DFT results

With DFT-PBEsol, we obtain for NaMgAs [P4/nmm] (-1% uniaxial strain along [100]) (remark: doubtful) an ε(0) of 17.
Calculations on HfSi (hafnium monosilicide) [No. 65] (in the unit cell of TiSi) with DFT-r2SCAN yield a bulk modulus B_0 of 252 GPa.
With DFT (LDA), we obtain for a two-dimensional (2D) nanosheet of GeTaVS6 (+1.5% in-plane uniaxial strain perpendicular to the shortest lattice vector) an ionization energy of 5.8 eV.
Calculations on NaLiTaNbO6 [No. 146] with DFT-PBE (remark: doubtful: it includes the strain energy of another functional's geometry) yield a formation energy per atom of -2.6 eV/atom.